DFT results

TlCsSiS₃ in P-1 by r²SCAN+rVV10 → energy spacing of the two uppermost valence bands 0.25 eV
NiPbK₂O₄ in C2 by r²SCAN+U → E_f -1.32 eV atom⁻¹